r²SCAN predicts that a (110)-oriented surface of V3CoNi2 (P4/mmm) (3.5 Å slab) has an E_vac − EF of 4.3 eV.
TM predicts that a (10-11)-oriented surface of Pt3Ag2 (R-3m) (9.6 Å slab) has an E_vac − EF of 5.0 eV.
r2SCAN+rVV10 predicts that a (010)-oriented surface of Hf2NiSi2 (C2/m) (7.7 Å slab) has an E_vac − EF of 4.4 eV.
GGA-PBEsol gives a (001)-oriented surface of CeRu4Sn6 (I-42m) (14.6 Å slab) an E_vac − EF of 4.7 eV.
r²SCAN predicts that a selenium-for-sulfur substitution (next to 2 Nb and 1 Ta) in a sheet of HfTaNb2S8 (1 in every 24 substituted) has an E_vac − EF of 5.6 eV.
HSE predicts that a (110)-oriented surface of Hf2Pd3Ag (P4mm) (4.8 Å slab) (remark: doubtful) has an E_vac − EF of 4.0 eV.
r²SCAN gives a (010)-oriented surface of ScAsTe (Pnma) (3.9 Å slab) an E_vac − EF of 4.9 eV.
HSE gives a (10-10)-oriented surface of Ca2RhIn3 (P63/mmc) (10.2 Å slab) an E_vac − EF of 3.2 eV.
r2SCAN+D3(BJ) predicts that an atomically thin sheet of HfSbS4 (C2/m) (layer number N = 1) (remark: doubtful) has an E_vac − EF of 5.9 eV.
r2SCAN+SOC predicts that a (11-20)-oriented surface of BaPd2Ga (R-3m) (8.8 Å slab) has an E_vac − EF of 3.1 eV.
GGA-PBEsol predicts that the (0001) surface of Mg4In3 (P63/m) (13.2 Å film) has an E_vac − EF of 3.8 eV.
GGA-PBEsol gives a (100)-oriented surface of Pt2PdB (Cmcm) (6.7 Å slab) an E_vac − EF of 5.3 eV.